At the r²SCAN level, triclinic HfTa7Nb8C16 (P-1) shows a formation enthalpy of -0.69 eV per atom.
At the an optimally tuned hybrid (PBE-based, with a spin-orbit correction) level, tetragonal ZnCN2 (I-42d) shows an excess of the minimum direct energy gap over E_g as predicted by the optimally tuned hybrid of 0.40 eV.